First-principles data

Ag4F7Sc [C2/m] by DFT-r2SCAN -> V_zz(Sc) 2.27 ×10²¹ V/m², η of the EFG at Sc 0.45, size of the Sc NMR quadrupolar coupling C_Q 12.1 MHz, highest ν_NQR(Sc) 2.54 MHz
ScY5Zn6 [Cmmm] by DFT-r2SCAN -> V_zz(Sc) -0.56 ×10²¹ V/m², η of the EFG at Sc 0.60, size of the Sc NMR quadrupolar coupling C_Q 3.01 MHz, highest ν_NQR(Sc) 0.620 MHz
Rh4SnVZn2 [P4/mmm] by DFT-r2SCAN -> V_zz(V) -6.09 ×10²¹ V/m², η of the EFG at V 0.00, size of the V NMR quadrupolar coupling C_Q 7.66 MHz, highest ν_NQR(V) 1.64 MHz, V_zz(Rh) 2.74 ×10²¹ V/m², η of the EFG at Rh 0.67
InSTe [Cmcm] by r²SCAN+rVV10 -> V_zz(S) -3.36 ×10²¹ V/m², η of the EFG at S 0.83, size of the S NMR quadrupolar coupling C_Q 5.64 MHz, highest ν_NQR(S) 3.13 MHz
Br6Cs2LaTl [P21/c] by r²SCAN+rVV10 -> V_zz(Cs) -2.19 ×10²¹ V/m², η of the EFG at Cs 0.74, size of the Cs NMR quadrupolar coupling C_Q 0.181 MHz, highest ν_NQR(Cs) 0.037 MHz, V_zz(Tl) 3.78 ×10²¹ V/m², η of the EFG at Tl 0.32
C2InNb4P [P-6m2] by DFT-r2SCAN -> V_zz(In) -21.9 ×10²¹ V/m², η of the EFG at In 0.00, size of the In NMR quadrupolar coupling C_Q 409 MHz, highest ν_NQR(In) 68.2 MHz, V_zz(C) 0.25 ×10²¹ V/m², η of the EFG at C 0.00
AlErGe [Cmcm] by DFT-r2SCAN -> V_zz(Al) -2.14 ×10²¹ V/m², η of the EFG at Al 0.27, size of the Al NMR quadrupolar coupling C_Q 7.58 MHz, highest ν_NQR(Al) 2.24 MHz, V_zz(Ge) 6.03 ×10²¹ V/m², η of the EFG at Ge 0.38
GaIn2Y [P4/mmm] by DFT-r2SCAN -> V_zz(Y) 1.61 ×10²¹ V/m², η of the EFG at Y 0.00, V_zz(In) 10.7 ×10²¹ V/m², η of the EFG at In 0.28, size of the In NMR quadrupolar coupling C_Q 200 MHz, highest ν_NQR(In) 33.2 MHz
KNbO8P2 [P21/c] by DFT-r2SCAN -> V_zz(K) 1.93 ×10²¹ V/m², η of the EFG at K 0.70, size of the K NMR quadrupolar coupling C_Q 2.81 MHz, highest ν_NQR(K) 1.52 MHz, V_zz(Nb) -6.65 ×10²¹ V/m², η of the EFG at Nb 0.16
CeK3La2S6 [C2/m] by r²SCAN+rVV10 -> V_zz(La) 5.95 ×10²¹ V/m², η of the EFG at La 0.01, size of the La NMR quadrupolar coupling C_Q 29.7 MHz, highest ν_NQR(La) 6.35 MHz
Ga5Pd3Y2 [Ibam] by DFT-r2SCAN -> V_zz(Y) 3.41 ×10²¹ V/m², η of the EFG at Y 0.17
BaCr2K2O8 [R-3m] by DFT-r2SCAN -> V_zz(K) -0.99 ×10²¹ V/m², η of the EFG at K 0.00, size of the K NMR quadrupolar coupling C_Q 1.45 MHz, highest ν_NQR(K) 0.723 MHz, V_zz(Ba) -19.8 ×10²¹ V/m², η of the EFG at Ba 0.00
Th6Mn23-type Fe23Y6 [Fm-3m] by DFT-r2SCAN -> V_zz(Y) 7.93 ×10²¹ V/m², η of the EFG at Y 0.00
Fe3Ni [P4/mmm] by DFT-r2SCAN -> V_zz(Ni) -0.43 ×10²¹ V/m², η of the EFG at Ni 0.00, size of the Ni NMR quadrupolar coupling C_Q 1.67 MHz, highest ν_NQR(Ni) 0.835 MHz
BaIn6 [P4/nbm] by DFT-r2SCAN -> V_zz(Ba) -1.15 ×10²¹ V/m², η of the EFG at Ba 0.00, size of the Ba NMR quadrupolar coupling C_Q 6.56 MHz, highest ν_NQR(Ba) 3.28 MHz
Ba2Pt6GaSn [C2/m] by DFT-r2SCAN -> V_zz(Ba) 2.75 ×10²¹ V/m², η of the EFG at Ba 0.36, size of the Ba NMR quadrupolar coupling C_Q 15.7 MHz, highest ν_NQR(Ba) 8.02 MHz, V_zz(Ga) -10.9 ×10²¹ V/m², η of the EFG at Ga 0.04